tetragonal molybdenum disilicide by r2SCAN+rVV10 => shear modulus of elasticity 199 GPa, tensile modulus 460 GPa; vs experiment: shear modulus = 164.8 GPa (tetragonal, about 95% dense, 5.991 g/cc), Young's modulus = 407 GPa
lithium titanium arsenide (Li2TiAs2) [P-3m1, trigonal] by r2SCAN+rVV10 => shear modulus of elasticity 42 GPa, tensile modulus 103 GPa
Ba-Sr-Ga compound BaSr2Ga4 [Immm, orthorhombic] by r2SCAN => shear modulus of elasticity 21 GPa, tensile modulus 53 GPa
hafnium germanide (Hf5Ge3) [P6_3/mcm, hexagonal] by PBEsol => shear modulus of elasticity 81 GPa, tensile modulus 205 GPa
EuGdCuO4 [I4mm] by r2SCAN+U => shear modulus of elasticity 70 GPa, tensile modulus 183 GPa
Sn2P2Se6 [Pc] by r2SCAN+rVV10 => shear modulus of elasticity 14 GPa, tensile modulus 34 GPa
Sr3Al3Ge2SbO14 [P321, trigonal] by r2SCAN => shear modulus of elasticity 52 GPa, tensile modulus 134 GPa
scandium cobalt phosphide (Sc3Co4P4) [Immm, orthorhombic] by r2SCAN => shear modulus of elasticity 116 GPa, tensile modulus 281 GPa
barium lanthanum oxide (BaLa2O4) [Pnma, orthorhombic] by r2SCAN => shear modulus of elasticity 42 GPa, tensile modulus 109 GPa
Ni-Rh-Zn compound NiRh2Zn3 [P4/mmm, tetragonal] by r2SCAN => shear modulus of elasticity 79 GPa, tensile modulus 208 GPa
Ge2TeS [P21/m] by r2SCAN+rVV10 => shear modulus of elasticity 16 GPa, tensile modulus 40 GPa
magnesium nickel silicide (MgNiSi2) [P2_1/m, monoclinic] by r2SCAN => shear modulus of elasticity 48 GPa, tensile modulus 126 GPa
Mn-Cu-Zn-Ga compound MnCuZnGa [Pmmm, orthorhombic] by r2SCAN => shear modulus of elasticity 63 GPa, tensile modulus 158 GPa
antiperovskite Y3AlC by r2SCAN => shear modulus of elasticity 70 GPa, tensile modulus 164 GPa
9R-barium ruthenate [R-3m, rhombohedral] by r2SCAN => shear modulus of elasticity 45 GPa, tensile modulus 120 GPa
bismuth magnesium tin oxide (Bi2MgSnO6) [P2_1/c, monoclinic] by r2SCAN => shear modulus of elasticity 69 GPa, tensile modulus 179 GPa
Li3LuP2 [P-3m1] by r2SCAN => shear modulus of elasticity 60 GPa, tensile modulus 138 GPa
Ta-Ni-Ga compound Ta2Ni3Ga [P6_3/mmc, hexagonal] by r2SCAN => shear modulus of elasticity 95 GPa, tensile modulus 249 GPa
Ca-Hg-Tl compound Ca2HgTl [Fm-3m, cubic] by r2SCAN => shear modulus of elasticity 21 GPa, tensile modulus 53 GPa
VCo2Ni [R-3m] by PBEsol => shear modulus of elasticity 136 GPa, tensile modulus 344 GPa
Nd(OH)2F [P2_1/m, monoclinic] by r2SCAN+rVV10 => shear modulus of elasticity 31 GPa, tensile modulus 82 GPa
CaRu2SiC [Cmcm] by r2SCAN => shear modulus of elasticity 62 GPa, tensile modulus 166 GPa
strontium beryllium oxide (SrBe3O4) [P-62c, hexagonal] by r2SCAN => shear modulus of elasticity 85 GPa, tensile modulus 214 GPa
strontium antimonide (SrSb2) [P2_1/m, monoclinic] by r2SCAN+rVV10 => shear modulus of elasticity 21 GPa, tensile modulus 53 GPa